Computed values

| formula | theory | remark | VBO (InSe relative to Sb2Te3) [eV] |
|---|---|---|---|
| monolayer Sb2Te3 stacked on monolayer InSe | r2SCAN+rVV10 with HSE06 band edges | this method failed a lab check: barrier for holes | -1.21 |